Calculated properties

- beryllium imide [No. 31]: r2SCAN meta-GGA computed least direct gap 4.04 eV
- InTa(PO4)2 [No. 15]: r2SCAN meta-GGA density 3.97 g/cm³, cohesive energy 5.76 eV/atom
- RbInSi2S6 [No. 140]: r2SCAN meta-GGA volume 29.7 Å³ per atom
- BiTe [Fm-3m]: r2SCAN meta-GGA density 8.26 g/cm³, cohesive energy 2.33 eV/atom, states at Fermi level 0.725 per eV per atom; vs measured: BiTe (tsumoite, P-3m1): density = 8.16 g/cm³ (measured specific gravity)
- C15 YIr2 [No. 227]: DFT (PBEsol) magnetic moment 0.00 μB per atom
- hexagonal germanium(IV) oxide: r2SCAN meta-GGA electron effective mass 0.42 electron masses
- K4CdSb2 [R-3m], temperature: 300: Boltzmann equation in PET-MAD, on a structure that the potential relaxed and DFT didn't mean lattice thermal conductivity at 300 K by the Boltzmann equation in a learned potential 0.96 W/(m K), lattice thermal conductivity in its best direction at 300 K by the Boltzmann equation in a learned potential 1.00 W/(m K), lattice thermal conductivity in its worst direction at 300 K by the Boltzmann equation in a learned potential 0.87 W/(m K), ratio of the best direction's lattice thermal conductivity to the worst's at 300 K by the Boltzmann equation in a learned potential 1.16, mean lattice thermal conductivity with one isotope of each element at 300 K by the Boltzmann equation in a learned potential 0.96 W/(m K), mean width of the phonons, as a share of their frequency, at 300 K by the Boltzmann equation in a learned potential 4.1 %
- In2Si2O7 [C2/m]: r2SCAN meta-GGA computed band gap 3.63 eV
- MgGa2 [No. 194]: r2SCAN meta-GGA width of the hyperbolic range of photon energy 0.00 eV, chroma C* 1, lightness L* 89, redness a* -1, yellowness b* 1, least plasma energy over polarisations 4.43 eV
- Na2ZrTeO6 [No. 148]: r2SCAN, of the electrons alone, at long wavelengths refractive index 1.946, birefringence 0.005
- Li2TlInO4 [No. 119]: r2SCAN meta-GGA volume 11.5 Å³ per atom
- LiCdGaF6 [No. 149]: r2SCAN, of the electrons alone, at long wavelengths refractive index 1.505, birefringence 0.001
- RbLiTeS3O12 [P63]: r2SCAN meta-GGA formation energy -1.50 eV per atom
- Be2TiO4 [No. 18]: r2SCAN meta-GGA largest coupling of a longitudinal thickness vibration 3.2 %, largest longitudinal piezoelectric strain coefficient 7.9 pC/N, largest longitudinal piezoelectric stress coefficient 1.57 C/m², largest transverse coefficient e31,f of a clamped film 2.20 C/m², largest longitudinal piezoelectric voltage coefficient 33.4 mV m/N, largest harvesting figure e31,f²/ε 17.5 GPa
- SrMg5As4 [No. 164]: HSE06 hybrid DFT computed band gap 1.66 eV
- NaY(O2)2 [Fddd]: HSE06 hybrid DFT computed least direct gap 4.30 eV, density 3.90 g/cm³, energy above competing phases 142 meV/atom